First-principles data

Within DFT-PBEsol, ZrNbMn4 (space group P-3m1) is found to have a C13 of 166.8 GPa, a C33 of 338.6 GPa, a C44 of 56.14 GPa, a largest on-site spin moment of 0.429 Bohr magnetons, a Voigt-Reuss-Hill Poisson ratio ν_VRH of 0.381 and an aggregate compressional wave velocity VP of 5.963 km s⁻¹.

Sc2TaCo3 (space group P4/mmm) was studied in DFT-PBEsol, where its C13 equals 103.7 GPa, its C33 equals 211.8 GPa, its C44 equals 59.48 GPa, its largest on-site spin moment equals 0.635 Bohr magnetons, its Voigt-Reuss-Hill Poisson ratio ν_VRH equals 0.320 and its aggregate compressional wave velocity VP equals 5.066 km s⁻¹.